First-principles data

formula	space group	functional	rigidity modulus [GPa]	Young modulus [GPa]
TiRbTe2	R-3m, no. 166	PBEsol	20	51
MnLuB2	Pnma, no. 62	r2SCAN	133	299
MgZnSiO4	Pnma	r2SCAN	47	127
GaPd2Mg	I4/mmm, no. 139	r2SCAN	34	94
TaNCl2	P6_3/m, no. 176	r2SCAN+rVV10	18	43
InPtSc2	Fm-3m, no. 225	r2SCAN	29	79
Nb2VO3	P4/mmm	r2SCAN	141	354
SnPtZr	F-43m, no. 216	r2SCAN+rVV10	72	186